Calculated properties

According to DFT-PBEsol, a sheet of TiSnS4 (remark: doubtful) has an E$_{vac}$ − E$_{F}$ of 6.3 eV.